Simulation summary

CaZr2TeO8 in Cmmm, O-site P (next to 1 Ca, 1 O and 2 Zr), doped with 6.25% phosphorus | DFT-r2SCAN | net spin magnetic moment per cell 1 μ_B
CsLi2H3O3 in P21/m, P substituting for O (site 2 of 3), 4.17% P | DFT-PBEsol (remark: doubtful: it relaxed to a cell whose proportions differ from the given one's by over 8%) | net spin magnetic moment per cell 1 μ_B | largest on-site spin moment 0.115 μ_B
stannite Cu2HgSiTe4 in I-42m, Ir substituting for Cu, 1 in 8 | DFT-r2SCAN (remark: doubtful: the moment doesn't fit the electron count, so bands are partly filled on this k-mesh) | net spin magnetic moment per cell 0.898 μ_B | largest on-site spin moment 0.385 μ_B
M'-yttrium tantalate, O-site N (3-fold site), doped with 12.5% nitrogen | DFT-r2SCAN | net spin magnetic moment per cell 1 μ_B
AlB2P2As in Cmc21, neutral P vacancy (next to 2 B), periodic cell with 72 atoms | r2SCAN+D3(BJ) | net spin magnetic moment per cell 1 μ_B | largest on-site spin moment 0.317 μ_B
hafnon (hafnium silicate), Si-site Re, doped with 25% rhenium | MS0 | net spin magnetic moment per cell 3 μ_B | largest on-site spin moment 2.241 μ_B
Mg2CdZn3S6 in Cm, S-site Br (next to 2 Cd and 2 Zn), 1-in-12 replacement | DFT-PBEsol (remark: doubtful: it relaxed to a cell whose proportions differ from the given one's by over 8%) | net spin magnetic moment per cell 0.556 μ_B | largest on-site spin moment 0.048 μ_B
NaO in P63/mmc, neutral Cu interstitial, 32-atom cell | AM05 | net spin magnetic moment per cell 1 μ_B | largest on-site spin moment 0.254 μ_B
Cr3Mn3O8 in C2/m, Cr-site W (site 1 of 2), 1-in-6 replacement | r2SCAN+rVV10 (remark: not the ground state; doubtful: the moment doesn't fit the electron count, so bands are partly filled on this k-mesh) | net spin magnetic moment per cell 40.88 μ_B | largest on-site spin moment 4.124 μ_B
NaY2AgSe4 in P2/m, neutral Ag-on-Se antisite defect (next to 1 Ag, 2 Na and 3 Y), periodic cell with 32 atoms | DFT (LDA) (remark: doubtful: the moment doesn't fit the electron count, so bands are partly filled on this k-mesh) | net spin magnetic moment per cell 0.548 μ_B | largest on-site spin moment 0.121 μ_B
wurtz-stannite Cu2FeSiS4, Si-site Ge, 1-in-4 replacement | DFT-r2SCAN | net spin magnetic moment per cell 16 μ_B | largest on-site spin moment 3.320 μ_B
cotunnite-type europium(II) chloride, neutral Eu vacancy, periodic cell with 24 atoms | DFT-PBEsol | net spin magnetic moment per cell 47 μ_B | largest on-site spin moment 6.670 μ_B
Hg3STe2 in I-4m2, As substituting for S, 1 in 5 | DFT-r2SCAN (remark: doubtful) | net spin magnetic moment per cell 0.499 μ_B | largest on-site spin moment 0.083 μ_B
Cu3In2GaSe6 in C2, Cu-site Mn (site 2 of 4), 1-in-6 replacement | DFT-PBEsol (remark: doubtful: the moment doesn't fit the electron count, so bands are partly filled on this k-mesh) | net spin magnetic moment per cell 4.182 μ_B | largest on-site spin moment 3.758 μ_B
Cs6Li9S2Br13 in P1, far configuration | DFT-r2SCAN | net spin magnetic moment per cell 2 μ_B | largest on-site spin moment 0.574 μ_B | pair binding energy (negative = bound) -0.025 eV
MgZn3O4 in Pmc21, N substituting for O (site 1 of 4), 6.25% N | DFT-r2SCAN | net spin magnetic moment per cell 1 μ_B | largest on-site spin moment 0.636 μ_B
AgCrTiS4 in P2, Ti-site Ta (site 2 of 2), 1-in-4 replacement | SCAN+rVV10 | net spin magnetic moment per cell 11 μ_B | largest on-site spin moment 2.860 μ_B
Ba3MgFe2O9 in P-3m1, neutral Fe vacancy, periodic cell with 30 atoms | GAM | net spin magnetic moment per cell 2.004 μ_B | largest on-site spin moment 2.546 μ_B
wolframite-type magnesium molybdate, O-site Si (next to 1 Mg and 2 Mo), 1-in-16 replacement | mBJ | net spin magnetic moment per cell 0.000 μ_B | largest on-site spin moment 0.884 μ_B
magnesium sulfide (MgS) in Pmmn, Mg-site Bi (site 2 of 2), 1-in-24 replacement | DFT-r2SCAN | net spin magnetic moment per cell 1 μ_B
Sr2ZrSnO6 in P21/c, Sn-site In, 1-in-4 replacement | WC | net spin magnetic moment per cell 0.959 μ_B | largest on-site spin moment 0.104 μ_B
cubic BaFeO3 in Pm-3m, Fe-site Mn, 1-in-7 replacement | DFT-HSE06 | net spin magnetic moment per cell 27 μ_B
beta-selenium dioxide in Pmc21, Se-site Ir (site 2 of 2), 1-in-8 replacement | AM05+SOC | net spin magnetic moment per cell 0.988 μ_B | largest on-site spin moment 0.496 μ_B | maximum absolute m_orb over all atomic sites 0.159 μ_B
CoB2SnO6 in R-3, Bi substituting for Sn, 1 in 4 | r2SCAN+rVV10 | net spin magnetic moment per cell 13 μ_B | largest on-site spin moment 2.773 μ_B